When niobium trialuminide (I4/mmm) (D0₂₂, shear (110)/[1-10], all other stress components relaxed) is calculated with r²SCAN, the distance between the Nb-Al neighbours that the load stretches most (at 17.5% shear strain) is 3.030 Å.